Task: estimate the r2SCAN+rVV10 result for monoclinic HfO2, space group P21/c, with Sr on 6.25% and W on 6.25% of cation sites (zero stress, one Hf28Sr2W2O64 special quasirandom structure (SQS)).
Answer: Born effective charge Z* of Sr (average) 2.64 e, Born effective charge Z* of Hf (average) 5.18 e, Born effective charge Z* of W (average) 6.76 e and Born effective charge Z* of O (average) -2.56 e